Calculated properties

- Ti7.1Ge2La1.7Te22.9O66.4 glass: r2SCAN with HSE06's shift (remark: a learned potential made the glass) calculated Tauc gap 3.53 eV, refractive index at 633 nm 2.164